{"compound": "PtTe2", "space_group": "P-3m1", "system": "+1% uniaxial strain along [11-20]", "method": "HSE", "mean density of states in a window of roughly ±0.2 eV centred on EF [states/eV per atom]": 0.313, "Fermi-surface average of vF [10⁵ m/s]": 5.400, "ΔE vs. the undeformed cell [meV per atom]": 0.957, "σ_uniaxial (tensile > 0) [GPa]": 1.212}